Simulation summary

compound; space group; case; theory; remark; largest shift of a host atom [Å]
Sr2ScRuO6; R-3; neutral interstitial Li (Li_i), cell size N_atoms = 30; r2SCAN; not the ground state; 0.453
Hf6PdIn2; P-62m; neutral interstitial H (H_i), cell size N_atoms = 27; r2SCAN; -; 0.043
V15Rh; Pm-3m; neutral interstitial C (C_i), cell size N_atoms = 32; r2SCAN; -; 0.445
Ti3Mo2Ni; P4/mmm; neutral Mo vacancy defect (VMo), cell size N_atoms = 24; r2SCAN; -; 0.043